Computed values

crystal  case  functional  remark  result
Ruddlesden-Popper Ba4Ti3O10  (001) film at 0% biaxial strain, space group Fmm2, the ideal Ruddlesden-Popper cell's axes a ≤ b  PBEsol on r²SCAN+rVV10 geometries  not checked against measurements  mean Born effective charge of Ba along a 2.75 e; mean Born effective charge of Ba along b 2.75 e; mean Born effective charge of Ba along c 2.83 e; mean Born effective charge of Ti along a 6.18 e; mean Born effective charge of Ti along b 6.18 e; mean Born effective charge of Ti along c 5.89 e
perovskite-phase BaZrO₃ with 2 niobium substituted for zirconium and 1 barium vacancy for every 8 formula units  stress-free R-3m structure, most stable ordering found, pseudocubic frame with a ≤ b ≤ c  PBEsol on r²SCAN+rVV10 geometries  not checked against measurements  mean Born effective charge of Ba along a 2.72 e; mean Born effective charge of Ba along b 2.72 e; mean Born effective charge of Ba along c 2.72 e; mean Born effective charge of Zr along a 6.42 e; mean Born effective charge of Zr along b 6.42 e; mean Born effective charge of Zr along c 6.42 e
perovskite-type BaTiO₃/BaSnO₃ superlattice with (111) interfaces  1 and 1 cation planes in turn, stress-free, space group Fm-3m, pseudocubic axes a ≤ b ≤ c  PBEsol on r²SCAN+rVV10 geometries  not checked against measurements  mean Born effective charge of Ba along a 2.79 e; mean Born effective charge of Ba along b 2.79 e; mean Born effective charge of Ba along c 2.79 e; mean Born effective charge of Sn along a 5.28 e; mean Born effective charge of Sn along b 5.28 e; mean Born effective charge of Sn along c 5.28 e